Calculated properties

compound	symmetry	functional	formation energy from the elements [eV/atom]	observed
Be(HCO2)2	I-42d	PBE	-1.29	-
ScU2B3N3	#63	r2SCAN	-1.30	-
CsCuHgS2	#119	r2SCAN	-0.57	-
CeIrIn	#189	PBE	-0.67	-
tellurium(II) bromide (TeBr2)	#14	r2SCAN+rVV10	-0.25	-
AcPTe	P21/m	HSE06	-1.41	-
LiMg2Ge	#225	r2SCAN	-0.13	-
MnRhO3	Cc	r2SCAN+U	-1.48	-
UMn2Ge2	#139	r2SCAN	-0.41	-
ullmannite-type BiIrTe	-	r2SCAN+rVV10	-0.30	-
Ba3ZrO5	#71	HSE06	-3.00	-
wurtzite magnesium telluride	-	r2SCAN+rVV10	-1.03	formation enthalpy = -209.3 kJ/mol (wurtzite, 298 K)
palladium(IV) oxide (PdO2)	#58	r2SCAN	-0.45	-
KTi4O8	#87	r2SCAN	-3.19	-
Eu2RhPt	#38	r2SCAN	-0.69	-
vanadous chloride (VCl2)	#15	r2SCAN+U	-1.51	VCl2 (P-3m1): formation enthalpy = -452 kJ/mol (298 K)
BaCu2Sb2	P4/nmm	r2SCAN	-0.55	-
TiRuP	#189	r2SCAN+rVV10	-1.11	-
Pd5ZnP	P4/mmm	r2SCAN	-0.51	-
Ti6Ru5As6	#38	r2SCAN+rVV10	-0.80	-
Fe2UO6	#4	r2SCAN	-2.33	-
Ba2SnBr3Cl3	#157	HSEsol	-2.07	-
SrCrO2	#63	r2SCAN+U+rVV10	-2.40	-
BiMoF6	#225	r2SCAN	-2.53	-
LaGeI	#164	PBE	-1.14	-
NiCoGeO4	Imma	r2SCAN+U	-1.59	-
LaEuAl2O6	#155	PBE	-3.11	-
barium bismuth oxide (BaBiO3)	#221	r2SCAN	-1.97	-
MnNb2O6	P-31m	r2SCAN+U	-2.78	-
Mn3Ir3BeGe2	#189	r2SCAN	-0.47	-
Cu2MnO4	#14	r2SCAN	-1.25	-
LiFe3O6	#146	PBE+U	-1.57	-